* a-Si₀.₈₂C₀.₁₃H₀.₀₅ (density 2.336 g/cm³): r²SCAN+rVV10 (remark: a learned potential made the glass) tensile modulus 128.561 GPa, bond length averaged over all bonds 2.251 Å, energy of formation 0.248 eV per atom, P -2.171 GPa